| compound | space group | case | method | remark | result |
|---|---|---|---|---|---|
| SrBe2PAs | I4mm | - | DFT-LDA | - | calculated band gap 0.4 eV |
| Ca2PtSe | P4/mmm | - | TASK | doubtful | mh* (harmonic average over directions) 0.433 m_e |
| ScYN2 | Pmmn | at the lattice parameters of ScInN2 | revPBE0+SOC | - | calculated minimum direct energy gap 1.508 eV |
| HfTiMnNi | P4mm | - | r²SCAN | - | density of states within about 0.2 eV of the Fermi energy 0.653 states/eV per atom; mean magnitude of the group velocity on the Fermi surface 3.481 10⁵ m/s |
| V2Ni2PtPd | Pmm2 | (100) biaxial strain, ε = -1% | r2SCAN+SOC | - | density of states within about 0.2 eV of the Fermi energy 0.807 states/eV per atom; E_strained − E_unstrained 3.251 meV/atom; mean in-plane stress (negative in compression) -3.942 GPa |
| InGaAl2P2Sb2 | P2 | +1.2% biaxial strain in the (001) plane | HSE | - | lattice constant a 5.960 Å; b-axis length 6.006 Å; lattice constant c 5.843 Å; density 4.319 g/cc; average nearest-neighbor distance 2.508 Å; shortest bond length from In to its first coordination sphere 2.589 Å |
| NbRhPtPd | I-4m2 | - | HSE | - | calculated band gap 0.0 eV |
| AgSeO3 | P-1 | - | rVV10 | - | E_form -0.5 eV/atom |